rhombohedral Pd2Co3 [R-3m], +1.6% biaxial strain in the (001) plane
functional: DFT-LDA
net magnetic moment: 1.17 μB per atom

tetragonal SrMgVO4 [I4mm]
functional: BLYP
net magnetic moment: 0.12 μB per atom

tetragonal ordered AgMnAs0.5Sb0.5 [P4mm]
functional: DFT (PBEsol)
net magnetic moment: 0.03 μB per atom

rhombohedral barium nickel vanadate [R-3]
functional: PW91
net magnetic moment: 0.00 μB per atom

tetragonal ordered CuMnAs0.5Sb0.5 [P4mm]
functional: r2SCAN meta-GGA
net magnetic moment: 0.02 μB per atom

hexagonal NiFe9 [P-6m2]
functional: LAK
net magnetic moment: 2.53 μB per atom
experimental value: Fe0.9Ni0.1 (alloy, Im-3m): saturation moment per atom 2.26 μB

trigonal manganese chloride [P-3m1], on the lattice of TiCl2
functional: DFT-LDA
net magnetic moment: 1.66 μB per atom

tetragonal Ca2NiIn2O6 [I4/mmm]
functional: PBE+U
net magnetic moment: 0.14 μB per atom

Heusler Co2MnGa
functional: RPBE
net magnetic moment: 1.04 μB per atom
experimental value: saturation moment per atom 1.01 μB (cubic Heusler)

VSTe, freestanding sheet
functional: DFT (PBEsol)
net magnetic moment: 0.24 μB per atom

LaTiAl2O6 [I-42m], at 1.5 GPa
functional: HSEsol
net magnetic moment: 0.10 μB per atom

rhombohedral chromium sesquisulfide [R-3]
functional: AM05
net magnetic moment: 0.00 μB per atom